When LaY2In3 in No. 123 is calculated with BEEF-vdW, the density of states within about 0.4 eV of the Fermi level is 0.682 states/eV per atom.

When ZrCoGa in P-62m is calculated with DFT-PBEsol, the density of states within about 0.4 eV of the Fermi level is 0.706 states/eV per atom.

We ran r2SCAN+SOC on Pb replacing As in luzonite (Cu3AsS4) (site fraction 1/4) and found that its density of states within about 0.4 eV of the Fermi level is 0.321 states/eV per atom.

We ran rev-vdW-DF2 on the neutral Rh vacancy in Zr6RhSn in No. 200 (32 atoms/cell) and found that its density of states within about 0.4 eV of the Fermi level is 1.102 states/eV per atom.

We ran DFT-r2SCAN on the neutral Te vacancy (site 2 of 2) in Zr2Te in No. 12 (36 atoms/cell) and found that its density of states within about 0.4 eV of the Fermi level is 0.740 states/eV per atom.

We ran DFT-r2SCAN on Cd replacing Al (next to 8 Cu and 4 Mn) in MnCu4ZnAl2 in No. 123 (site fraction 1/8) (remark: doubtful: it relaxed to a cell whose proportions differ from the given one's by over 8%) and found that its density of states within about 0.4 eV of the Fermi level is 0.292 states/eV per atom, its spin polarisation near the Fermi level is -15.13 %, its net spin moment of the cell is 16.21 μB and its largest spin moment on one atom is 3.944 μB.

We ran r2SCAN+SOC on Pt7PdGe3Si5 in No. 6 and found that its density of states within about 0.4 eV of the Fermi level is 0.256 states/eV per atom.

When TiAl3 in P63/mmc is calculated with DFT (LDA), the density of states within about 0.4 eV of the Fermi level is 0.579 states/eV per atom.

When the neutral C vacancy (next to 1 Hf and 5 Ta) in HfTa3C4 in No. 65 (32 atoms/cell) is calculated with r2SCAN-L, the density of states within about 0.4 eV of the Fermi level is 0.281 states/eV per atom.

When Cd replacing Ga in Ba2Au6ZnGa in No. 166 (site fraction 1/4) is calculated with DFT-HSE06, the density of states within about 0.4 eV of the Fermi level is 0.363 states/eV per atom.

When Th2CuAgAs2O2 in No. 115 is calculated with MS1, the density of states within about 0.4 eV of the Fermi level is 0.038 states/eV per atom.

When Lu replacing Y in MgY2Cu2 in No. 127 (dopant: Lu, 25%) is calculated with r2SCAN+D3(BJ), the density of states within about 0.4 eV of the Fermi level is 0.793 states/eV per atom.

We ran DFT-HSE06 on the neutral N vacancy (site 1 of 5) in Ti2W4CN5 in No. 156 (48 atoms/cell) and found that its density of states within about 0.4 eV of the Fermi level is 0.275 states/eV per atom.

When PdAu in C2/m is calculated with r2SCAN+D3(BJ)-ATM, the density of states within about 0.4 eV of the Fermi level is 0.858 states/eV per atom.

We ran DFT-HSE06 on Au6AgSn8 in No. 148 and found that its density of states within about 0.4 eV of the Fermi level is 0.345 states/eV per atom.

We ran DFT-PBEsol on the neutral Ba vacancy in BaAuIn2Si in No. 107 (25 atoms/cell) and found that its density of states within about 0.4 eV of the Fermi level is 0.395 states/eV per atom.